Calculated properties

| compound | space group | functional | result |
|---|---|---|---|
| C2H5LiS | P2_1/c, no. 14 | r2SCAN+rVV10 | shear elastic modulus 5.2 GPa; Young's modulus of elasticity 13.5 GPa; negative ratio of transverse to axial strain 0.30; crystallographic density Dx 1.18 g/cm³; bulk modulus under hydrostatic loading 10.2 GPa; AU 1.5 |
| RbAuBr6 | P-1 | r2SCAN+rVV10 | electron DOS effective mass 2.4 m₀; effective density of states in the conduction band at 300 K 9.4e+19 per cm³; ΔE to next CB 0.91 eV; mh* 2.1 m₀; effective hole mass for density of states calculations 2.0 m₀; effective density of states for holes at T = 300 K 7.2e+19 per cm³ |
| Ca2Ir3GaGe4 | P-4m2 | r2SCAN | per-atom electron population of the occupied Ir(5d) states 8.2; Ir 5d-band center vs. EF (occupied states) -2.93 eV; per-atom electron population of the occupied Ga(4s) states 1.1; Ga 4s-band center vs. EF (occupied states) -7.42 eV; per-atom electron population of the occupied Ga(4p) states 2.3; Ga 4p-band center vs. EF (occupied states) -4.59 eV |
| CuIrTaO6 | P4_2nm, no. 102 | r2SCAN | magnitude of the spin contribution to the copper magnetic moment in the presence of SOC 0.75 μ_B; magnitude of the spin contribution to the iridium magnetic moment in the presence of SOC 0.55 μ_B |
| La2Cu2Zn15 | R-3m, no. 166 | r2SCAN | volume per atom 16.0 Å3/atom |
| BaPd2SnSb | P4/nmm, no. 129 | r2SCAN | total DOS at the Fermi energy calculated with SOC 0.50 per eV per atom |
| KLaP4O12 | P2_1, no. 4 | r2SCAN | average Bader volume of K 20.2 Å3; average Bader volume of La 18.0 Å3; average Bader volume of P 2.9 Å3; average Bader volume of O 16.8 Å3 |
| HfZrPd3 | C2/m | r2SCAN | average Bader volume of Hf 13.7 Å3; average Bader volume of Zr 14.1 Å3; average Bader volume of Pd 19.9 Å3 |
| LaCeBe26 | F432, no. 209 | r2SCAN | nearest-neighbour Be–Be distance 2.16 Å; dNN(Ce–Be) 3.04 Å; dNN(La–Be) 3.07 Å |
| CaZn2(AsO4)2·4H2O | Pc | r2SCAN | dNN(H–O) 0.97 Å; dNN(As–O) 1.67 Å; dNN(Zn–O) 1.90 Å; dNN(Ca–O) 2.32 Å |
| HfZr2Co4As4 | Pm, no. 6 | r2SCAN | total DOS at the Fermi energy calculated with SOC 0.37 per eV per atom |
| Ti4Mn3Ru | P4/mmm, no. 123 | r2SCAN | DOS at EF 0.67 per eV per atom |
| Sr3Ca3TiS8 | R-3m, no. 166 | r2SCAN+rVV10 | shear elastic modulus 35.3 GPa; Young's modulus of elasticity 87.1 GPa; negative ratio of transverse to axial strain 0.23; crystallographic density Dx 3.00 g/cm³; bulk modulus under hydrostatic loading 54.7 GPa; AU 0.38 |
| Sr2Ir3AuSn4 | P-4m2, no. 115 | r2SCAN | reflectivity at 450 nm 49 %; reflectivity at 550 nm 56 %; reflectivity at 633 nm 55 %; reflectivity at 650 nm 56 % |
| MoMnRh2 | I4/mmm, no. 139 | r2SCAN | per-atom electron population of the occupied Mo(4d) states 5.2; Mo 4d-band center vs. EF (occupied states) -2.80 eV; per-atom electron population of the occupied Mn(3d) states 5.5; Mn 3d-band center vs. EF (occupied states) -2.77 eV; per-atom electron population of the occupied Rh(4d) states 8.3; Rh 4d-band center vs. EF (occupied states) -2.98 eV |
| Zr6MnBi2 | P-62m, no. 189 | r2SCAN | per-atom electron population of the occupied Bi(6p) states 3.6; Bi 6p-band center vs. EF (occupied states) -3.49 eV |